First-principles data

According to rev-vdW-DF2, the reaction Mo(CH2CHCH2)Cp(CO)* → Mo(CH2CHCH2)(CO)* + (Cp)* on Mo(321) (remark: the saddle is mainly another motion than the bond's breaking) has a Mo-C distance in the transition state (breaking bond) of 2.81 Å, a magnitude of the transition state's imaginary frequency (rigid slab) of 82 cm-1, a net Bader charge on the adsorbate in the transition state of -2.79 e and a zero-point correction to the forward barrier of -0.02 eV.